formula; symmetry; case; functional; remark; substitution energy [eV]
cubic hafnium cobalt germanide Hf4Co7Ge6; Im-3m, no. 229; La-on-Hf substitution, 1 in 8; r2SCAN+rVV10; -; 1.52
chalcopyrite copper indium disulfide; I-42d, no. 122; Se-on-Cu substitution, 1 in 8; PET-OMAD-S+D3(BJ) (machine-learned potential); -; 1.85
rhombohedral Sc-Ru-Ga-Sn compound Sc4Ru2GaSn; R-3m, no. 166; Pb-on-Sn substitution, 1 in 4; mBEEF; doubtful: it includes the strain energy of another functional's geometry; 0.61
tetragonal tungsten molybdenum oxide W4MoO12; I4/mmm, no. 139; Ta-on-W substitution, 1 in 8; r²SCAN; doubtful; -2.85
tetragonal silicon(IV) sulfide; -; Ni-on-Si substitution, 1 in 8; MACE-MPA-0 (machine-learned potential); -; 3.13
rhombohedral barium hydride nitride (Ba2NH); R3m, no. 160; O-on-N substitution, 1 in 7; GGA-PBEsol; -; -3.47
Sc3GaO6; R-3; Hf substituting for Sc, 1 in 12; TM; doubtful: it includes the strain energy of another functional's geometry; 1.73
trigonal OsCd2C6N6; P-31m, no. 162; S-on-N substitution, 1 in 18; GGA-PBEsol; -; 2.32
A15 V3Ir; -; Li-on-Ir substitution, 1 in 8; r2SCAN+SOC; -; 4.18
orthorhombic barium gallium germanide Ba3Ga2Ge2; Immm, no. 71; Pb-on-Ga substitution, 1 in 10; GGA-PBEsol; -; 0.31
monoclinic ordered ZnS0.5Te0.5; Cm, no. 8; Sb-on-Te substitution (site 2 of 3), 1 in 9; r2SCAN+SOC; doubtful: it includes the strain energy of another functional's geometry; 1.36
NbRh2Al3; P4/mmm; Hg substituting for Al (8-fold site), 1 in 12; HSE; -; 3.23
trigonal tantalum disilicide (TaSi2); P3212, no. 153; Sb-on-Ta substitution, 1 in 9; r²SCAN; -; 6.06
Sr2MoO5; C2/m; Pb substituting for Sr (6-fold site), 1 in 8; SG4; -; 3.34
TaPd; P4/nmm; V substituting for Ta, 1 in 16; r²SCAN; -; 0.50
RuIr3; I4/mmm; Pt substituting for Ir (site 2 of 2), 1 in 24; HSE; doubtful; 0.39
tetragonal Fe-Ir-Zn compound FeIr2Zn; P4/mmm, no. 123; In-on-Zn substitution, 1 in 8; GGA-PBEsol; -; 0.47
wurtzite-stannite Cu2CdSiSe4; -; Ru-on-Cd substitution, 1 in 4; HSE; -; 2.74
tetragonal Y-Sc-Rh compound Y2ScRh3; P4/mmm, no. 123; Cd-on-Sc substitution, 1 in 4; r²SCAN; -; 1.45
Pb6SSe2Te3; P3m1; P substituting for Se (site 2 of 2), 1 in 8; SOGGA; doubtful: it includes the strain energy of another functional's geometry; 1.50
tetragonal MgAg2AsS4; I-4, no. 82; Cd-on-Ag substitution (site 2 of 2), 1 in 8; r²SCAN; -; -1.22
monoclinic GaAl5P5As; Pm, no. 6; Si-on-P substitution (site 1 of 5), 1 in 10; GGA-PBEsol; -; 2.54
trigonal palladium germanide Pd2Ge; P31m, no. 157; Li-on-Pd substitution (11-fold site), 1 in 18; SevenNet-0 (machine-learned potential); -; -0.48
orthorhombic Ba-Ag-Cu compound Ba2AgCu; Pmc21, no. 26; Sr-on-Ba substitution (next to 4 Ag and 3 Cu), 1 in 16; r²SCAN; -; -0.06
NbMoSn4; I4/mcm; Bi substituting for Sn, 1 in 16; r2SCAN+SOC; doubtful: it includes the strain energy of another functional's geometry; 0.46
trigonal ordered InP0.75As0.25; P3m1, no. 156; Si-on-As substitution (site 1 of 2), 1 in 6; HSE; doubtful: it includes the strain energy of another functional's geometry; 1.94
orthorhombic lanthanum zinc gallium germanide LaZn2GaGe; Cmme, no. 67; Sb-on-Ge substitution, 1 in 6; SOGGA; doubtful: it includes the strain energy of another functional's geometry; 0.61
cubic francium silver thallium iodide Fr2AgTlI6; Fm-3m, no. 225; Cd-on-Tl substitution, 1 in 4; GGA-PBEsol; doubtful; -0.01
BaCu2Al3; Cmcm; Au substituting for Cu, 1 in 8; GGA-PBEsol; -; -0.66
tetragonal Cu-Al compound CuAl3; I4/mmm, no. 139; Ga-on-Al substitution (site 1 of 2), 1 in 24; r²SCAN; -; 0.10
Y2IrSi2; C2/m; Ag substituting for Ir, 1 in 6; HSE; doubtful: it includes the strain energy of another functional's geometry; 2.15
In2Al4AsSb5; P1; Mg substituting for In (next to 1 As and 3 Sb), 1 in 4; GAM; doubtful: it includes the strain energy of another functional's geometry; 0.54